Simulation summary

hybrid DFT (HSE06) run on monoclinic HfO2 [P21/c], F on O's site next to interstitial F, charge +1, spin 1/2, on the O site with 3 Hf at a mean 2.08 Å, about C1 symmetry (remark: a lower, rearranged state exists) finished: net spin on all the F atoms = 0.08 electrons, net spin on all the Hf atoms = -0.02 electrons, net spin on all the O atoms = 0.95 electrons